{"compound": "(210) MoIrSi surface", "space_group": "Pnma", "method": "the study of adsorption in HSE06 (starting from r2SCAN's structures)", "adsorption energy of CO by HSE06 [eV]": -2.084}
{"compound": "(001) BiZr2NbO8 surface", "space_group": "P-1", "system": "slab: large", "method": "the study of adsorption in HSE06 (starting from r2SCAN+rVV10's structures)", "adsorption energy of CO by HSE06 [eV]": -0.12}
{"compound": "(01-15) Hg2In2S surface", "space_group": "R-3m", "method": "the study of adsorption in HSE06 (starting from r2SCAN+rVV10's structures)", "adsorption energy of CO by HSE06 [eV]": 0.00}
{"compound": "(001) Nb4WSe10 surface", "space_group": "Cmcm", "system": "slab: large", "method": "the study of adsorption in HSE06 (starting from r2SCAN+rVV10's structures)", "adsorption energy of CO by HSE06 [eV]": 0.01}